Simulation summary

* Pd5Ag4 in I4/mmm: PBEsol+DMFT maximum PM-phase persistent d-shell moment 0.054 Bohr magnetons, largest instantaneous d-electron local moment 0.627 Bohr magnetons, quasiparticle mass renormalisation 1.080
* CrPt6Al in P4/mmm, on the lattice of CrPt6In: PBEsol+DMFT maximum PM-phase persistent d-shell moment 3.598 Bohr magnetons, largest instantaneous d-electron local moment 3.830 Bohr magnetons
* GdCoPb5 in P4/mmm, -1% biaxial strain in the (001) plane: PBEsol+DMFT maximum PM-phase persistent d-shell moment 0.413 Bohr magnetons, largest instantaneous d-electron local moment 1.470 Bohr magnetons, quasiparticle mass renormalisation 1.376
* FeTi2Si2 in Immm, +1.5% shear strain between [001] and [010]: PBEsol+DMFT maximum PM-phase persistent d-shell moment 0.338 Bohr magnetons, largest instantaneous d-electron local moment 1.749 Bohr magnetons, quasiparticle mass renormalisation 1.320
* Mn2CoGe in F-43m, at 12 GPa: PBEsol+DMFT maximum PM-phase persistent d-shell moment 2.790 Bohr magnetons, largest instantaneous d-electron local moment 3.110 Bohr magnetons
* Fe5Sn in Cmmm: PBEsol+DMFT maximum PM-phase persistent d-shell moment 2.159 Bohr magnetons, largest instantaneous d-electron local moment 2.525 Bohr magnetons
* In2PbMnCl6 in R-3: PBEsol+DMFT maximum PM-phase persistent d-shell moment 4.849 Bohr magnetons, largest instantaneous d-electron local moment 4.864 Bohr magnetons
* CoNi2Ga in P4/mmm: PBEsol+DMFT maximum PM-phase persistent d-shell moment 0.872 Bohr magnetons, largest instantaneous d-electron local moment 1.569 Bohr magnetons, quasiparticle mass renormalisation 2.224
* RuCu4Au4 in I4/mmm, on the lattice of RuCu4Ni4: PBEsol+DMFT maximum PM-phase persistent d-shell moment 0.342 Bohr magnetons, largest instantaneous d-electron local moment 1.401 Bohr magnetons, quasiparticle mass renormalisation 1.191
* Pt7Pd in Fm-3m, +0.75% biaxial strain in the (001) plane: PBEsol+DMFT maximum PM-phase persistent d-shell moment 0.103 Bohr magnetons, largest instantaneous d-electron local moment 0.762 Bohr magnetons, quasiparticle mass renormalisation 1.020
* Mn4GaPb3 in R3, on the lattice of Mn4GaGe3: PBEsol+DMFT maximum PM-phase persistent d-shell moment 1.842 Bohr magnetons, largest instantaneous d-electron local moment 2.559 Bohr magnetons, quasiparticle mass renormalisation 3.785
* D022 TiAl3: PBEsol+DMFT maximum PM-phase persistent d-shell moment 0.162 Bohr magnetons, largest instantaneous d-electron local moment 1.669 Bohr magnetons, quasiparticle mass renormalisation 1.139
* MnNiGa2 in P4/mmm, on the lattice of MnPdGa2: PBEsol+DMFT maximum PM-phase persistent d-shell moment 2.858 Bohr magnetons, largest instantaneous d-electron local moment 3.189 Bohr magnetons
* TiVO4 in I41md, -1% uniaxial strain along [100]: PBEsol+DMFT maximum PM-phase persistent d-shell moment 0.939 Bohr magnetons, largest instantaneous d-electron local moment 1.548 Bohr magnetons
* ZrCuF6 in Fm-3m, on the lattice of ZrAuF6: PBEsol+DMFT maximum PM-phase persistent d-shell moment 0.980 Bohr magnetons, largest instantaneous d-electron local moment 0.991 Bohr magnetons
* Mn2Co3Sn in P-3m1, on the lattice of Mn2Co3Ge: PBEsol+DMFT maximum PM-phase persistent d-shell moment 3.286 Bohr magnetons, largest instantaneous d-electron local moment 3.491 Bohr magnetons